DFT results

When an isolated sheet of AgNCO (P2₁/m) (3-layer) is calculated with r2SCAN+D3(BJ), the electron affinity is 4.30 eV.